Relaxed structures from a DFT study of Ta substituting for Ti at the (113) twin boundary in C54 TiSi2

They can include metastable forms and reference structures, such as a clean host or a free molecule. Learned potentials proposed many of the starting structures, and made any amorphous part.

A slab (Si96TaTi47), relaxed in r2SCAN with the first 20 atoms held:
144
Lattice="9.5151 0 0 3.6002 7.5218 0 0 0 40.75" pbc="T T F"
Si 5.832 3.123 18.405
Si 10.589 3.123 18.405
Si 4.633 6.003 18.535
Si 9.391 6.003 18.535
Ti 3.577 1.875 18.972
Ti 8.335 1.875 18.972
Si 1.158 0.936 19.682
Si 5.915 0.936 19.682
Ti 2.395 4.929 19.682
Ti 7.152 4.929 19.682
Si 4.847 6.037 20.796
Si 9.605 6.037 20.796
Si 2.337 2.722 20.983
Si 7.095 2.722 20.983
Si 7.171 7.128 21.169
Si 11.928 7.128 21.169
Ti 4.743 3.61 21.492
Ti 9.501 3.61 21.492
Ti 1.103 0.764 22.145
Ti 5.861 0.764 22.145
Si 3.599 1.439 6.502
Si 8.359 1.439 6.502
Si 5.987 4.774 6.722
Si 10.744 4.775 6.722
Si 1.198 0.369 7.069
Si 5.956 0.369 7.069
Ti 3.626 3.854 7.303
Ti 8.384 3.854 7.303
Si 5.995 2.653 7.943
Si 10.753 2.653 7.943
Ti 7.216 6.765 7.853
Ti 11.973 6.765 7.853
Si 4.798 5.712 8.592
Si 9.556 5.712 8.592
Si 3.583 1.588 8.895
Si 8.34 1.589 8.894
Si 2.404 4.487 9.41
Si 7.161 4.486 9.41
Ti 1.211 0.487 9.661
Ti 5.969 0.487 9.661
Ti 4.811 3.353 10.213
Ti 9.569 3.353 10.213
Si 7.215 6.82 10.403
Si 11.973 6.82 10.403
Si 2.437 2.23 11.026
Si 7.195 2.23 11.026
Si 4.76 5.723 11.156
Si 9.518 5.723 11.156
Si 4.736 1.112 11.779
Si 9.493 1.112 11.779
Ti 2.406 4.583 11.959
Ti 7.164 4.583 11.959
Ti 5.987 7.487 12.543
Ti 10.745 7.487 12.543
Si 4.803 3.429 12.765
Si 9.56 3.429 12.765
Si 3.64 6.334 13.337
Si 8.398 6.334 13.337
Si 2.361 2.324 13.533
Si 7.118 2.325 13.533
Si 5.945 5.223 14.09
Si 10.703 5.223 14.09
Ti 4.767 1.169 14.315
Ti 9.524 1.169 14.315
Ti 3.588 4.081 14.92
Ti 8.346 4.081 14.92
Si 2.417 0.014 15.095
Si 7.175 0.014 15.095
Si 5.989 2.917 15.717
Si 10.747 2.918 15.717
Si 3.559 6.45 15.858
Si 8.317 6.45 15.858
Si 3.535 1.816 16.439
Si 8.292 1.816 16.439
Ti 5.987 5.264 16.628
Ti 10.744 5.265 16.627
Ti 1.187 0.714 17.243
Ti 5.945 0.714 17.243
Si 3.604 4.074 17.487
Si 8.362 4.074 17.487
Si 7.143 7.067 18.029
Si 11.901 7.067 18.028
Si 2.359 4.872 22.315
Si 7.116 4.874 22.312
Si 3.531 1.903 22.949
Si 8.29 1.901 22.945
Si 4.797 5.929 23.192
Si 9.558 5.928 23.194
Si 5.937 3.077 23.687
Si 10.695 3.077 23.692
Ti 7.149 7.059 23.846
Ti 11.907 7.058 23.853
Ti 3.538 4.167 24.489
Ti 8.296 4.168 24.486
Si 1.14 0.719 24.683
Si 5.89 0.724 24.677
Si 5.938 5.323 25.292
Si 10.689 5.323 25.308
Si 3.59 1.815 25.459
Si 8.347 1.819 25.452
Si 3.607 6.43 26.029
Si 8.361 6.439 26.023
Ti 5.944 2.956 26.232
Ti 10.706 2.955 26.245
Ti 2.36 0.067 26.83
Ti 7.112 0.064 26.807
Si 3.527 4.114 27.029
Si 8.31 4.12 27.017
Si 4.705 1.219 27.631
Si 9.472 1.201 27.613
Si 5.957 5.235 27.763
Si 10.754 5.228 27.802
Si 2.409 2.308 28.412
Si 7.177 2.311 28.36
Ti 3.591 6.369 28.582
Ti 8.336 6.384 28.569
Ti 4.763 3.47 29.145
Ti 9.521 3.47 29.155
Si 7.042 0.008 29.33
Si 5.973 7.499 29.407
Si 7.11 4.601 29.849
Si 2.372 4.587 29.981
Si 9.615 1.116 30.115
Si 4.791 1.093 30.204
Si 4.795 5.699 30.735
Si 9.539 5.728 30.715
Ti 7.186 2.238 30.921
Ti 2.428 2.256 31.005
Ta 11.908 6.877 31.447
Si 4.89 3.396 31.632
Ti 7.134 6.876 31.619
Si 9.545 3.384 31.691
Si 7.337 4.454 32.215
Si 1.113 0.475 32.309
Si 5.952 0.528 32.366
Si 2.335 4.574 32.587
Si 8.448 1.374 33.183
Ti 4.735 5.595 33.264
Ti 9.503 5.681 33.261
Si 3.703 2.83 33.581
Ti 10.695 2.655 33.703
Ti 6.258 2.851 33.735
Si 11.81 6.527 34.101
Si 7.09 5.49 34.236

A slab (Si96TaTi47), relaxed in r2SCAN with the first 20 atoms held:
144
Lattice="9.5151 0 0 3.6002 7.5218 0 0 0 40.75" pbc="T T F"
Si 5.832 3.123 18.405
Si 10.589 3.123 18.405
Si 4.633 6.003 18.535
Si 9.391 6.003 18.535
Ti 3.577 1.875 18.972
Ti 8.335 1.875 18.972
Si 1.158 0.936 19.682
Si 5.915 0.936 19.682
Ti 2.395 4.929 19.682
Ti 7.152 4.929 19.682
Si 4.847 6.037 20.796
Si 9.605 6.037 20.796
Si 2.337 2.722 20.983
Si 7.095 2.722 20.983
Si 7.171 7.128 21.169
Si 11.928 7.128 21.169
Ti 4.743 3.61 21.492
Ti 9.501 3.61 21.492
Ti 1.103 0.764 22.145
Ti 5.861 0.764 22.145
Si 3.621 1.436 6.5
Si 8.381 1.436 6.5
Si 5.986 4.773 6.722
Si 10.745 4.773 6.725
Si 1.207 0.366 7.07
Si 5.964 0.367 7.071
Ti 3.626 3.851 7.303
Ti 8.382 3.852 7.304
Si 10.752 2.65 7.944
Si 5.994 2.651 7.945
Ti 7.215 6.764 7.853
Ti 11.973 6.764 7.853
Si 4.798 5.71 8.592
Si 9.554 5.711 8.593
Si 3.582 1.588 8.893
Si 8.339 1.588 8.893
Si 2.404 4.486 9.41
Si 7.161 4.486 9.411
Ti 1.212 0.485 9.661
Ti 5.97 0.486 9.662
Ti 4.811 3.352 10.214
Ti 9.569 3.352 10.214
Si 7.216 6.819 10.404
Si 11.973 6.819 10.403
Si 2.437 2.229 11.026
Si 7.195 2.229 11.026
Si 4.76 5.722 11.156
Si 9.518 5.722 11.156
Si 4.736 1.111 11.78
Si 9.493 1.111 11.779
Ti 2.406 4.582 11.959
Ti 7.164 4.582 11.96
Ti 5.987 7.486 12.543
Ti 10.745 7.486 12.543
Si 4.802 3.428 12.766
Si 9.56 3.428 12.766
Si 3.64 6.333 13.337
Si 8.398 6.334 13.337
Si 2.361 2.324 13.533
Si 7.118 2.324 13.533
Si 5.945 5.222 14.09
Si 10.703 5.222 14.09
Ti 4.767 1.168 14.316
Ti 9.525 1.168 14.316
Ti 3.588 4.081 14.92
Ti 8.345 4.081 14.92
Si 2.417 0.013 15.095
Si 7.175 0.013 15.095
Si 5.989 2.917 15.717
Si 10.746 2.917 15.717
Si 3.559 6.45 15.858
Si 8.316 6.45 15.858
Si 3.534 1.815 16.439
Si 8.292 1.815 16.439
Ti 5.987 5.264 16.628
Ti 10.744 5.264 16.627
Ti 1.187 0.714 17.243
Ti 5.945 0.714 17.243
Si 3.604 4.074 17.487
Si 8.362 4.074 17.487
Si 7.143 7.067 18.029
Si 11.901 7.067 18.029
Si 2.36 4.874 22.313
Si 7.117 4.874 22.314
Si 3.531 1.902 22.945
Si 8.288 1.903 22.947
Si 4.796 5.929 23.192
Si 9.554 5.929 23.192
Si 5.938 3.076 23.689
Si 10.696 3.077 23.689
Ti 7.149 7.059 23.85
Ti 11.906 7.059 23.851
Ti 3.537 4.167 24.488
Ti 8.295 4.166 24.489
Si 1.135 0.722 24.681
Si 5.893 0.721 24.682
Si 5.934 5.321 25.293
Si 10.693 5.323 25.293
Si 3.589 1.813 25.453
Si 8.348 1.813 25.456
Si 3.602 6.437 26.025
Si 8.359 6.434 26.026
Ti 5.946 2.955 26.238
Ti 10.699 2.957 26.237
Ti 2.353 0.062 26.823
Ti 7.11 0.065 26.829
Si 3.542 4.117 27.024
Si 8.294 4.114 27.026
Si 4.708 1.212 27.618
Si 9.465 1.214 27.624
Si 5.961 5.227 27.768
Si 10.711 5.23 27.767
Si 2.423 2.294 28.359
Si 7.168 2.308 28.388
Ti 3.586 6.382 28.568
Ti 8.341 6.382 28.568
Ti 4.757 3.465 29.161
Ti 9.522 3.464 29.161
Si 5.939 7.489 29.378
Si 10.703 7.504 29.388
Si 2.325 4.641 29.887
Si 7.099 4.605 29.877
Si 4.804 1.077 30.138
Si 9.545 1.079 30.148
Si 4.755 5.741 30.728
Si 9.515 5.74 30.723
Ta 2.421 2.244 30.96
Ti 7.177 2.246 30.962
Ti 7.083 6.919 31.604
Ti 11.834 6.918 31.61
Si 4.826 3.436 31.708
Si 9.566 3.445 31.704
Si 5.788 0.494 32.332
Si 2.549 4.496 32.261
Si 7.276 4.471 32.253
Si 1.018 0.495 32.363
Si 3.864 1.857 33.253
Si 8.63 1.886 33.263
Ti 4.73 5.647 33.258
Ti 9.48 5.641 33.252
Ti 1.458 2.798 33.717
Ti 6.22 2.771 33.713
Si 7.056 5.519 34.268
Si 11.81 5.517 34.277

A slab (Si96TaTi47), relaxed in r2SCAN with the first 20 atoms held:
144
Lattice="9.5151 0 0 3.6002 7.5218 0 0 0 40.75" pbc="T T F"
Si 5.832 3.123 18.405
Si 10.589 3.123 18.405
Si 4.633 6.003 18.535
Si 9.391 6.003 18.535
Ti 3.577 1.875 18.972
Ti 8.335 1.875 18.972
Si 1.158 0.936 19.682
Si 5.915 0.936 19.682
Ti 2.395 4.929 19.682
Ti 7.152 4.929 19.682
Si 4.847 6.037 20.796
Si 9.605 6.037 20.796
Si 2.337 2.722 20.983
Si 7.095 2.722 20.983
Si 7.171 7.128 21.169
Si 11.928 7.128 21.169
Ti 4.743 3.61 21.492
Ti 9.501 3.61 21.492
Ti 1.103 0.764 22.145
Ti 5.861 0.764 22.145
Si 3.397 1.483 6.525
Si 8.12 1.487 6.492
Si 5.983 4.781 6.71
Si 10.699 4.837 6.66
Si 5.88 0.341 7.047
Si 1.15 0.345 7.064
Ti 3.607 3.891 7.309
Ti 8.373 3.878 7.284
Si 5.988 2.652 7.912
Si 10.758 2.687 7.901
Ti 7.214 6.775 7.854
Ta 11.967 6.775 7.876
Si 4.809 5.704 8.599
Si 9.55 5.689 8.605
Si 3.588 1.585 8.91
Si 8.333 1.631 8.886
Si 2.39 4.454 9.428
Si 7.16 4.483 9.406
Ti 5.972 0.479 9.645
Ti 1.194 0.489 9.654
Ti 4.812 3.358 10.206
Ti 9.572 3.354 10.209
Si 7.213 6.819 10.404
Si 11.983 6.799 10.431
Si 2.433 2.227 11.025
Si 7.188 2.226 11.023
Si 4.765 5.726 11.165
Si 9.518 5.72 11.162
Si 4.737 1.111 11.772
Si 9.494 1.112 11.779
Ti 2.411 4.581 11.969
Ti 7.163 4.581 11.957
Ti 5.99 7.488 12.547
Ti 10.742 7.487 12.547
Si 4.804 3.427 12.762
Si 9.562 3.429 12.766
Si 3.643 6.334 13.344
Si 8.397 6.333 13.337
Si 2.36 2.325 13.534
Si 7.119 2.325 13.533
Si 5.948 5.221 14.091
Si 10.702 5.223 14.093
Ti 4.766 1.169 14.312
Ti 9.524 1.17 14.314
Ti 3.588 4.081 14.919
Ti 8.345 4.08 14.919
Si 2.417 0.014 15.096
Si 7.174 0.014 15.096
Si 5.989 2.917 15.716
Si 10.747 2.918 15.718
Si 3.559 6.449 15.86
Si 8.317 6.45 15.858
Si 3.535 1.815 16.438
Si 8.293 1.815 16.44
Ti 5.988 5.264 16.628
Ti 10.745 5.265 16.629
Ti 1.188 0.714 17.244
Ti 5.945 0.714 17.243
Si 3.605 4.074 17.486
Si 8.363 4.074 17.487
Si 7.144 7.067 18.029
Si 11.9 7.067 18.031
Si 2.359 4.873 22.314
Si 7.117 4.873 22.313
Si 3.53 1.903 22.947
Si 8.288 1.903 22.947
Si 4.797 5.929 23.193
Si 9.555 5.929 23.193
Si 5.938 3.077 23.69
Si 10.696 3.077 23.69
Ti 7.149 7.059 23.85
Ti 11.907 7.059 23.85
Ti 3.537 4.167 24.488
Ti 8.294 4.167 24.488
Si 1.135 0.722 24.682
Si 5.893 0.722 24.682
Si 5.935 5.322 25.295
Si 10.693 5.322 25.295
Si 3.59 1.814 25.456
Si 8.347 1.814 25.456
Si 3.602 6.434 26.025
Si 8.359 6.434 26.025
Ti 5.944 2.955 26.239
Ti 10.702 2.955 26.239
Ti 2.353 0.064 26.827
Ti 7.111 0.064 26.827
Si 3.537 4.113 27.024
Si 8.295 4.113 27.023
Si 4.708 1.211 27.621
Si 9.466 1.211 27.621
Si 5.956 5.233 27.771
Si 10.713 5.232 27.771
Si 2.408 2.306 28.387
Si 7.166 2.306 28.387
Ti 3.584 6.381 28.567
Ti 8.341 6.381 28.567
Ti 4.76 3.463 29.155
Ti 9.518 3.463 29.155
Si 5.946 7.505 29.391
Si 10.703 7.505 29.391
Si 2.343 4.604 29.873
Si 7.1 4.604 29.873
Si 4.792 1.081 30.145
Si 9.549 1.081 30.144
Si 4.756 5.742 30.722
Si 9.514 5.742 30.722
Ti 2.424 2.244 30.959
Ti 7.182 2.244 30.959
Ti 7.083 6.909 31.614
Ti 11.841 6.909 31.614
Si 4.834 3.434 31.695
Si 9.592 3.434 31.695
Si 2.539 4.461 32.24
Si 7.296 4.461 32.239
Si 1.027 0.502 32.331
Si 5.785 0.502 32.331
Si 3.874 1.882 33.248
Si 8.631 1.883 33.248
Ti 4.718 5.645 33.245
Ti 9.476 5.644 33.245
Ti 1.47 2.779 33.714
Ti 6.227 2.78 33.714
Si 7.046 5.504 34.254
Si 11.804 5.504 34.254

A slab (Si96TaTi47), relaxed in r2SCAN with the first 20 atoms held:
144
Lattice="9.5151 0 0 3.6002 7.5218 0 0 0 40.75" pbc="T T F"
Si 5.832 3.123 18.405
Si 10.589 3.123 18.405
Si 4.633 6.003 18.535
Si 9.391 6.003 18.535
Ti 3.577 1.875 18.972
Ti 8.335 1.875 18.972
Si 1.158 0.936 19.682
Si 5.915 0.936 19.682
Ti 2.395 4.929 19.682
Ti 7.152 4.929 19.682
Si 4.847 6.037 20.796
Si 9.605 6.037 20.796
Si 2.337 2.722 20.983
Si 7.095 2.722 20.983
Si 7.171 7.128 21.169
Si 11.928 7.128 21.169
Ti 4.743 3.61 21.492
Ti 9.501 3.61 21.492
Ti 1.103 0.764 22.145
Ti 5.861 0.764 22.145
Si 3.745 1.437 6.487
Si 8.51 1.424 6.488
Si 10.733 4.74 6.649
Si 5.953 4.793 6.657
Si 1.253 0.363 7.073
Si 6.021 0.366 7.065
Ti 8.369 3.852 7.282
Ta 3.608 3.851 7.35
Ti 11.975 6.744 7.847
Ti 7.211 6.762 7.843
Si 5.995 2.668 7.928
Si 10.719 2.654 7.941
Si 4.828 5.715 8.592
Si 9.569 5.699 8.564
Si 3.573 1.592 8.881
Si 8.339 1.582 8.882
Si 2.361 4.493 9.443
Si 7.166 4.478 9.411
Ti 1.211 0.482 9.664
Ti 5.965 0.486 9.653
Ti 4.808 3.351 10.206
Ti 9.562 3.35 10.215
Si 7.219 6.814 10.398
Si 11.976 6.821 10.402
Si 2.435 2.229 11.028
Si 7.19 2.228 11.023
Si 4.761 5.718 11.159
Si 9.514 5.724 11.154
Si 4.734 1.109 11.775
Si 9.493 1.114 11.78
Ti 2.407 4.583 11.972
Ti 7.168 4.582 11.962
Ti 5.989 7.484 12.54
Ti 10.746 7.484 12.543
Si 4.804 3.425 12.764
Si 9.56 3.429 12.767
Si 3.642 6.335 13.338
Si 8.4 6.333 13.335
Si 2.36 2.321 13.534
Si 7.117 2.322 13.531
Si 5.944 5.22 14.089
Si 10.702 5.222 14.095
Ti 4.768 1.167 14.313
Ti 9.525 1.168 14.315
Ti 3.587 4.081 14.919
Ti 8.344 4.08 14.92
Si 2.418 0.012 15.094
Si 7.175 0.014 15.095
Si 5.988 2.916 15.717
Si 10.746 2.917 15.718
Si 3.559 6.45 15.858
Si 8.317 6.45 15.857
Si 3.535 1.814 16.438
Si 8.292 1.815 16.439
Ti 5.987 5.264 16.627
Ti 10.745 5.264 16.629
Ti 1.188 0.714 17.243
Ti 5.945 0.714 17.243
Si 3.605 4.074 17.487
Si 8.362 4.074 17.487
Si 7.144 7.066 18.027
Si 11.901 7.067 18.028
Si 2.359 4.873 22.313
Si 7.117 4.873 22.313
Si 3.53 1.902 22.947
Si 8.288 1.903 22.947
Si 4.797 5.929 23.192
Si 9.555 5.929 23.193
Si 5.938 3.076 23.69
Si 10.695 3.076 23.69
Ti 7.149 7.059 23.85
Ti 11.906 7.059 23.85
Ti 3.537 4.167 24.487
Ti 8.294 4.167 24.487
Si 1.134 0.722 24.681
Si 5.892 0.722 24.681
Si 5.935 5.322 25.294
Si 10.693 5.321 25.294
Si 3.589 1.814 25.456
Si 8.347 1.814 25.456
Si 3.602 6.434 26.025
Si 8.359 6.434 26.025
Ti 5.944 2.955 26.238
Ti 10.702 2.955 26.239
Ti 2.353 0.064 26.826
Ti 7.11 0.064 26.827
Si 3.537 4.113 27.023
Si 8.294 4.113 27.023
Si 4.708 1.211 27.62
Si 9.466 1.211 27.62
Si 5.955 5.232 27.771
Si 10.713 5.232 27.771
Si 2.408 2.305 28.387
Si 7.165 2.305 28.387
Ti 3.583 6.38 28.567
Ti 8.341 6.38 28.566
Ti 4.76 3.462 29.155
Ti 9.518 3.462 29.155
Si 5.945 7.505 29.39
Si 10.703 7.505 29.391
Si 2.342 4.603 29.873
Si 7.1 4.603 29.872
Si 4.792 1.081 30.144
Si 9.549 1.081 30.144
Si 4.756 5.742 30.722
Si 9.513 5.742 30.722
Ti 2.424 2.243 30.958
Ti 7.181 2.243 30.959
Ti 7.083 6.908 31.613
Ti 11.841 6.909 31.614
Si 4.833 3.433 31.695
Si 9.591 3.434 31.695
Si 2.539 4.461 32.239
Si 7.295 4.46 32.239
Si 1.027 0.502 32.33
Si 5.784 0.501 32.33
Si 3.873 1.88 33.247
Si 8.63 1.883 33.248
Ti 4.718 5.645 33.245
Ti 9.475 5.644 33.244
Ti 1.469 2.779 33.713
Ti 6.225 2.779 33.713
Si 7.046 5.503 34.253
Si 11.803 5.505 34.253

A slab (Si96TaTi47), relaxed in r2SCAN with the first 20 atoms held:
144
Lattice="9.5151 0 0 3.6002 7.5218 0 0 0 40.75" pbc="T T F"
Si 5.832 3.123 18.405
Si 10.589 3.123 18.405
Si 4.633 6.003 18.535
Si 9.391 6.003 18.535
Ti 3.577 1.875 18.972
Ti 8.335 1.875 18.972
Si 1.158 0.936 19.682
Si 5.915 0.936 19.682
Ti 2.395 4.929 19.682
Ti 7.152 4.929 19.682
Si 4.847 6.037 20.796
Si 9.605 6.037 20.796
Si 2.337 2.722 20.983
Si 7.095 2.722 20.983
Si 7.171 7.128 21.169
Si 11.928 7.128 21.169
Ti 4.743 3.61 21.492
Ti 9.501 3.61 21.492
Ti 1.103 0.764 22.145
Ti 5.861 0.764 22.145
Si 3.62 1.437 6.5
Si 8.38 1.436 6.5
Si 5.986 4.774 6.723
Si 10.744 4.774 6.723
Si 1.207 0.368 7.071
Si 5.964 0.368 7.07
Ti 3.626 3.853 7.304
Ti 8.383 3.852 7.303
Si 5.994 2.652 7.944
Si 10.752 2.652 7.944
Ti 7.216 6.765 7.853
Ti 11.973 6.765 7.853
Si 4.798 5.711 8.592
Si 9.555 5.711 8.592
Si 3.582 1.589 8.893
Si 8.34 1.589 8.893
Si 2.404 4.487 9.41
Si 7.162 4.486 9.41
Ti 1.212 0.486 9.661
Ti 5.97 0.486 9.661
Ti 4.811 3.352 10.214
Ti 9.569 3.352 10.214
Si 7.216 6.82 10.403
Si 11.974 6.82 10.403
Si 2.437 2.229 11.026
Si 7.195 2.229 11.026
Si 4.76 5.723 11.156
Si 9.518 5.723 11.156
Si 4.736 1.112 11.779
Si 9.493 1.112 11.779
Ti 2.406 4.582 11.959
Ti 7.164 4.583 11.959
Ti 5.987 7.486 12.543
Ti 10.745 7.487 12.543
Si 4.802 3.428 12.766
Si 9.56 3.428 12.766
Si 3.64 6.334 13.337
Si 8.398 6.334 13.337
Si 2.361 2.324 13.533
Si 7.118 2.324 13.533
Si 5.945 5.223 14.09
Si 10.703 5.223 14.09
Ti 4.767 1.169 14.316
Ti 9.525 1.169 14.316
Ti 3.588 4.081 14.92
Ti 8.345 4.081 14.92
Si 2.417 0.014 15.095
Si 7.175 0.014 15.095
Si 5.989 2.917 15.717
Si 10.746 2.917 15.717
Si 8.316 6.45 15.858
Si 3.559 6.45 15.858
Si 3.535 1.815 16.439
Si 8.292 1.816 16.439
Ti 5.987 5.264 16.628
Ti 10.744 5.264 16.627
Ti 1.187 0.714 17.243
Ti 5.945 0.714 17.243
Si 3.605 4.074 17.487
Si 8.362 4.074 17.487
Si 7.144 7.067 18.029
Si 11.901 7.067 18.028
Si 2.36 4.873 22.315
Si 7.116 4.874 22.312
Si 3.53 1.904 22.95
Si 8.288 1.901 22.946
Si 4.797 5.928 23.193
Si 9.555 5.93 23.193
Si 5.938 3.078 23.688
Si 10.695 3.077 23.691
Ti 7.148 7.059 23.847
Ti 11.907 7.058 23.852
Ti 3.537 4.167 24.489
Ti 8.295 4.168 24.484
Si 1.137 0.721 24.683
Si 5.892 0.724 24.679
Si 5.937 5.322 25.294
Si 10.691 5.322 25.299
Si 3.592 1.813 25.461
Si 8.347 1.817 25.456
Si 3.604 6.431 26.029
Si 8.358 6.44 26.023
Ti 5.942 2.955 26.234
Ti 10.704 2.955 26.241
Ti 2.356 0.065 26.831
Ti 7.11 0.065 26.82
Si 3.531 4.11 27.028
Si 8.301 4.119 27.016
Si 4.707 1.22 27.639
Si 9.469 1.206 27.619
Si 5.957 5.232 27.769
Si 10.732 5.232 27.778
Si 2.411 2.3 28.406
Si 7.172 2.312 28.364
Ti 3.591 6.373 28.577
Ti 8.337 6.388 28.562
Ti 4.763 3.461 29.15
Ti 9.522 3.466 29.149
Si 7.099 0.003 29.371
Si 5.952 7.504 29.401
Si 2.359 4.593 29.916
Si 7.11 4.617 29.865
Si 9.574 1.091 30.143
Si 4.787 1.081 30.208
Si 4.769 5.715 30.741
Si 9.548 5.744 30.679
Ti 7.164 2.254 30.914
Ti 2.413 2.242 30.996
Ti 11.891 6.896 31.533
Si 4.857 3.394 31.644
Ti 7.104 6.889 31.605
Si 9.5 3.411 31.673
Si 7.268 4.468 32.237
Si 2.41 4.498 32.336
Si 1.064 0.494 32.357
Si 5.927 0.551 32.407
Si 8.491 1.673 33.117
Ta 9.507 5.666 33.211
Ti 4.727 5.579 33.275
Si 3.68 2.732 33.586
Ti 6.213 2.838 33.751
Ti 10.676 2.856 33.755
Si 7.1 5.579 34.235
Si 11.829 5.877 34.233

A slab (Si96TaTi47), relaxed in r2SCAN with the first 20 atoms held:
144
Lattice="9.5151 0 0 3.6002 7.5218 0 0 0 40.75" pbc="T T F"
Si 5.832 3.123 18.405
Si 10.589 3.123 18.405
Si 4.633 6.003 18.535
Si 9.391 6.003 18.535
Ti 3.577 1.875 18.972
Ti 8.335 1.875 18.972
Si 1.158 0.936 19.682
Si 5.915 0.936 19.682
Ti 2.395 4.929 19.682
Ti 7.152 4.929 19.682
Si 4.847 6.037 20.796
Si 9.605 6.037 20.796
Si 2.337 2.722 20.983
Si 7.095 2.722 20.983
Si 7.171 7.128 21.169
Si 11.928 7.128 21.169
Ti 4.743 3.61 21.492
Ti 9.501 3.61 21.492
Ti 1.103 0.764 22.145
Ti 5.861 0.764 22.145
Si 5.855 4.902 6.519
Si 10.59 4.914 6.495
Si 2.544 1.49 6.819
Si 7.358 1.495 6.76
Si 4.707 7.065 6.825
Si 9.462 7.122 6.83
Ti 3.52 3.976 7.242
Ti 8.268 3.964 7.234
Ti 7.168 6.724 7.87
Ta 11.921 6.72 7.909
Si 5.903 2.879 8.04
Si 10.63 2.907 8.032
Si 4.808 5.568 8.732
Si 9.556 5.567 8.718
Si 3.689 1.568 8.877
Si 8.441 1.604 8.867
Si 2.348 4.471 9.443
Si 7.118 4.481 9.435
Ti 1.227 0.484 9.519
Ti 5.992 0.477 9.519
Ti 4.789 3.382 10.242
Ti 9.544 3.384 10.255
Si 7.213 6.837 10.401
Si 11.986 6.819 10.441
Si 2.431 2.214 10.986
Si 7.182 2.216 10.986
Si 4.763 5.743 11.215
Si 9.524 5.746 11.207
Si 4.764 1.102 11.737
Si 9.526 1.105 11.739
Ti 2.412 4.583 11.976
Ti 7.168 4.585 11.97
Ti 6.007 7.493 12.55
Ti 10.758 7.495 12.554
Si 4.815 3.42 12.781
Si 9.571 3.424 12.786
Si 3.634 6.338 13.357
Si 8.391 6.338 13.351
Si 2.361 2.325 13.524
Si 7.119 2.327 13.525
Si 5.944 5.223 14.099
Si 10.7 5.225 14.1
Ti 4.767 1.169 14.299
Ti 9.524 1.17 14.3
Ti 3.587 4.081 14.918
Ti 8.343 4.082 14.919
Si 2.416 0.014 15.095
Si 7.172 0.015 15.097
Si 5.991 2.913 15.72
Si 10.749 2.913 15.72
Si 3.564 6.45 15.866
Si 8.321 6.451 15.864
Si 3.54 1.815 16.435
Si 8.298 1.815 16.436
Ti 5.988 5.265 16.632
Ti 10.746 5.264 16.633
Ti 1.19 0.714 17.244
Ti 5.947 0.714 17.244
Si 3.605 4.073 17.486
Si 8.363 4.073 17.487
Si 7.142 7.068 18.03
Si 11.899 7.069 18.031
Si 2.359 4.873 22.314
Si 7.116 4.873 22.313
Si 3.53 1.902 22.947
Si 8.288 1.902 22.947
Si 4.797 5.929 23.193
Si 9.555 5.929 23.193
Si 5.938 3.076 23.69
Si 10.696 3.076 23.69
Ti 7.149 7.059 23.85
Ti 11.907 7.059 23.85
Ti 3.537 4.167 24.487
Ti 8.294 4.167 24.487
Si 1.135 0.722 24.682
Si 5.893 0.722 24.682
Si 5.936 5.322 25.295
Si 10.693 5.321 25.295
Si 3.59 1.814 25.456
Si 8.347 1.814 25.456
Si 3.602 6.434 26.025
Si 8.359 6.434 26.025
Ti 5.945 2.955 26.239
Ti 10.702 2.955 26.239
Ti 2.353 0.064 26.827
Ti 7.111 0.064 26.827
Si 3.537 4.113 27.023
Si 8.295 4.113 27.023
Si 4.709 1.211 27.621
Si 9.466 1.211 27.62
Si 5.956 5.232 27.771
Si 10.714 5.232 27.771
Si 2.409 2.306 28.387
Si 7.166 2.306 28.387
Ti 3.584 6.38 28.567
Ti 8.342 6.38 28.567
Ti 4.761 3.463 29.155
Ti 9.518 3.463 29.155
Si 5.946 7.505 29.391
Si 10.704 7.505 29.391
Si 2.343 4.604 29.873
Si 7.101 4.604 29.873
Si 4.792 1.081 30.145
Si 9.55 1.081 30.144
Si 4.756 5.742 30.722
Si 9.514 5.742 30.722
Ti 2.425 2.243 30.959
Ti 7.182 2.243 30.959
Ti 7.084 6.909 31.614
Ti 11.842 6.909 31.614
Si 4.835 3.434 31.695
Si 9.592 3.434 31.695
Si 2.539 4.461 32.239
Si 7.297 4.461 32.239
Si 1.028 0.502 32.331
Si 5.786 0.502 32.331
Si 3.874 1.883 33.248
Si 8.631 1.883 33.248
Ti 4.719 5.644 33.245
Ti 9.476 5.644 33.245
Ti 1.47 2.779 33.714
Ti 6.227 2.78 33.714
Si 7.047 5.505 34.253
Si 11.804 5.504 34.253
